Cr₆CN₂ (space group P-31m) | DFT-r2SCAN | volumetric mass density 6.27 g/cc | decomposition energy (negative if stable) 93 meV/atom | atomisation energy per atom 4.53 eV per atom | density of states at the Fermi energy 0.37 per eV per atom